Formula, Space group, Case, Theory, Remark, Result
SrAlGe, P-6m2, "(11-20) surface, film 10.8 angstroms in thickness", DFT (PBE), -, mean nearest-neighbour distance 2.798 angstrom; slab thickness between the outermost nuclei 9.111 angstrom; minimum distance between any two atoms 2.476 angstrom
InGa4As5, I-4, "(100) surface, film 4.6 angstroms in thickness", DFT (PBEsol), -, mean nearest-neighbour distance 2.542 angstrom; slab thickness between the outermost nuclei 4.877 angstrom; minimum distance between any two atoms 2.445 angstrom
fcc metallic rhodium, -, "(111) surface, film 10.9 angstroms in thickness", r2SCAN meta-GGA, -, mean nearest-neighbour distance 2.661 angstrom; slab thickness between the outermost nuclei 8.697 angstrom; minimum distance between any two atoms 2.654 angstrom
rock-salt TiN, Fm-3m, "(001) surface, 19.1 Å film", DFT (PBE), -, mean nearest-neighbour distance 2.088 angstrom; slab thickness between the outermost nuclei 17.10 angstrom; minimum distance between any two atoms 1.984 angstrom
HfZrTi2O8, Imm2, "(010) surface, film 10.1 angstroms in thickness", r2SCAN meta-GGA, -, mean nearest-neighbour distance 1.918 angstrom; slab thickness between the outermost nuclei 9.320 angstrom; minimum distance between any two atoms 1.756 angstrom
Cs2AuCuO2, C2/m, "(010) surface, film 5.8 angstroms in thickness", DFT (PBEsol), -, mean nearest-neighbour distance 2.173 angstrom; slab thickness between the outermost nuclei 3.272 angstrom; minimum distance between any two atoms 1.814 angstrom
VCrPt4, C2/m, "(100) surface, film 16.8 angstroms in thickness", DFT (PBE), not the ground state, mean nearest-neighbour distance 2.675 angstrom; slab thickness between the outermost nuclei 15.33 angstrom; minimum distance between any two atoms 2.634 angstrom
half-Heusler ScPdSb, -, "(110) surface, film 4.4 angstroms in thickness", DFT (PBEsol), -, mean nearest-neighbour distance 2.570 angstrom; slab thickness between the outermost nuclei 2.462 angstrom; minimum distance between any two atoms 2.487 angstrom
TiNbRu2, P4/mmm, "(110) surface, film 8.6 angstroms in thickness", DFT (PBEsol), -, mean nearest-neighbour distance 2.602 angstrom; slab thickness between the outermost nuclei 6.746 angstrom; minimum distance between any two atoms 2.530 angstrom
MoRu, P-6m2, "(11-20) surface, film 5.5 angstroms in thickness", DFT (PBEsol), -, mean nearest-neighbour distance 2.567 angstrom; slab thickness between the outermost nuclei 3.771 angstrom; minimum distance between any two atoms 2.558 angstrom
KFe2As2, I4/mmm, "(101) surface, 3.6 Å film", DFT (PBEsol), -, mean nearest-neighbour distance 2.505 angstrom; slab thickness between the outermost nuclei 2.661 angstrom; minimum distance between any two atoms 2.298 angstrom
CoPd, R-3m, "(11-20) surface, film 8.0 angstroms in thickness", DFT (PBE), -, mean nearest-neighbour distance 2.510 angstrom; slab thickness between the outermost nuclei 6.852 angstrom; minimum distance between any two atoms 2.388 angstrom
Ca3Au, Pnma, "(100) surface, 7.8 Å film", DFT (PBEsol), -, mean nearest-neighbour distance 3.064 angstrom; slab thickness between the outermost nuclei 6.096 angstrom; minimum distance between any two atoms 3.027 angstrom
Zr2Ti3N5, C2/m, "(001) surface, film 14.6 angstroms in thickness", DFT (PBEsol), -, mean nearest-neighbour distance 2.073 angstrom; slab thickness between the outermost nuclei 13.59 angstrom; minimum distance between any two atoms 1.949 angstrom
B3 aluminium phosphide, -, "(110) surface, film 9.7 angstroms in thickness", DFT (PBEsol), -, mean nearest-neighbour distance 2.342 angstrom; slab thickness between the outermost nuclei 8.099 angstrom; minimum distance between any two atoms 2.320 angstrom
GeSiO4, C222_1, "(110) surface, film 5.0 angstroms in thickness", DFT (PBEsol), -, mean nearest-neighbour distance 1.672 angstrom; slab thickness between the outermost nuclei 2.374 angstrom; minimum distance between any two atoms 1.637 angstrom
MoSi2-type Ti2Pd, -, "(110) surface, film 4.4 angstroms in thickness", DFT (PBE), -, mean nearest-neighbour distance 2.657 angstrom; slab thickness between the outermost nuclei 2.592 angstrom; minimum distance between any two atoms 2.645 angstrom
Na3AsS4, I-43m, "(001) surface, 7.0 Å film", DFT (PBEsol), -, mean nearest-neighbour distance 2.424 angstrom; slab thickness between the outermost nuclei 6.271 angstrom; minimum distance between any two atoms 2.172 angstrom
TaWMo, Fmm2, "(010) surface, film 4.6 angstroms in thickness", DFT (PBE), -, mean nearest-neighbour distance 2.618 angstrom; slab thickness between the outermost nuclei 2.342 angstrom; minimum distance between any two atoms 2.548 angstrom
ZrSeTe, P3m1, "sheet, 2 layers", PBE+D3(BJ), -, mean nearest-neighbour distance 2.753 angstrom; z_max − z_min of the atomic positions 9.786 angstrom; mean interlayer distance 6.363 angstrom
PbCdSe2, Pmn2_1, "(100) surface, film 6.1 angstroms in thickness", DFT (PBEsol), -, mean nearest-neighbour distance 2.638 angstrom; slab thickness between the outermost nuclei 4.323 angstrom; minimum distance between any two atoms 2.483 angstrom
orthorhombic perovskite sodium tantalum oxide, Pnma, "(001) surface, film 8.3 angstroms in thickness", DFT (PBE), -, mean nearest-neighbour distance 2.015 angstrom; slab thickness between the outermost nuclei 7.566 angstrom; minimum distance between any two atoms 1.816 angstrom
skippenite (Bi2Se2Te), -, "ultrathin sheet, 1-layer-thick film", PBE+D3(BJ), -, mean nearest-neighbour distance 2.943 angstrom; z_max − z_min of the atomic positions 7.321 angstrom; lattice parameter a 4.204 angstrom
CrB-type YGe, -, "(010) surface, film 16.1 angstroms in thickness", DFT (PBE), -, mean nearest-neighbour distance 2.850 angstrom; slab thickness between the outermost nuclei 13.54 angstrom; minimum distance between any two atoms 2.691 angstrom
SnGeSeTe, R3m, "(11-20) surface, 14.9 Å film", DFT (PBE), -, mean nearest-neighbour distance 2.743 angstrom; slab thickness between the outermost nuclei 12.80 angstrom; minimum distance between any two atoms 2.674 angstrom
Pb3HgSeTe3, Amm2, "(010) surface, film 6.1 angstroms in thickness", DFT (PBEsol), -, mean nearest-neighbour distance 2.816 angstrom; slab thickness between the outermost nuclei 5.370 angstrom; minimum distance between any two atoms 2.744 angstrom
TaV2W3, Cmmm, "(010) surface, film 4.4 angstroms in thickness", DFT-LDA, -, mean nearest-neighbour distance 2.539 angstrom; slab thickness between the outermost nuclei 2.232 angstrom; minimum distance between any two atoms 2.484 angstrom
BaSn, Cmcm, "(001) surface, film 18.9 angstroms in thickness", DFT (PBE), -, mean nearest-neighbour distance 3.308 angstrom; slab thickness between the outermost nuclei 16.98 angstrom; minimum distance between any two atoms 2.919 angstrom
rock-salt zinc(II) oxide, Fm-3m, "(110) surface, film 6.1 angstroms in thickness", DFT (PBE), -, mean nearest-neighbour distance 2.024 angstrom; slab thickness between the outermost nuclei 4.503 angstrom; minimum distance between any two atoms 2.020 angstrom
FeSnAs, Pmn2_1, "(100) surface, film 6.0 angstroms in thickness", DFT (PBEsol), doubtful, mean nearest-neighbour distance 2.300 angstrom; slab thickness between the outermost nuclei 4.241 angstrom; minimum distance between any two atoms 2.176 angstrom
Cs2ZrPAs, Immm, "(010) surface, film 10.7 angstroms in thickness", DFT (PBE), -, mean nearest-neighbour distance 2.944 angstrom; slab thickness between the outermost nuclei 9.216 angstrom; minimum distance between any two atoms 2.507 angstrom
PdNiGe2, Pmn2_1, "(100) surface, film 5.3 angstroms in thickness", DFT (PBEsol), -, mean nearest-neighbour distance 2.354 angstrom; slab thickness between the outermost nuclei 3.551 angstrom; minimum distance between any two atoms 2.296 angstrom